Simulation summary

Crystal & Symmetry & System & Functional & Volume [A^3/atom] \\
\hline
Y6Ru4ZnCd & #123 & -2.25% axial strain in the [001] direction & GGA-PBEsol & 20.2 \\
Ba2SrCoSe6 & #225 & - & PET-OMat-S (machine-learned potential) & 28.9 \\
Hf6CoSe2 & P-62m & +2.4% uniaxial strain along [1-100] & r2SCAN+rVV10 & 18.6 \\
In3Se2S & P3m1 & at 3 GPa & r2SCAN+D3(BJ) & 26.2 \\